Simulation summary

crystal & symmetry & theory & nearest neighbours (Cu–Cu) [Å] & nearest neighbours (Cu–Zn) [Å] & nearest neighbours (Cu–Ga) [Å] \\
\hline
Cu9Zn2Ga & P4/mmm & DFT-r2SCAN & 2.56 & 2.56 & 2.57 \\